DFT results

Calculations on ScTaNb₂Re₂ (#44) with RPBE (remark: doubtful: it includes the strain energy of another functional's geometry) yield an enthalpy of formation of -0.15 eV atom⁻¹.
Calculations on In₄YGaAl₆N₁₂ (#1) with PBEsol yield a G_VRH of 75.02 GPa, a VRH-averaged elastic modulus E of 195.3 GPa, a highest phonon frequency at q = 0 for the cell used in the calculation of 739.4 1/cm and a mixing energy relative to In₂GaAl₃N₆ and In₂YAl₃N₆ in the Cm structure of -0.174 meV per atom.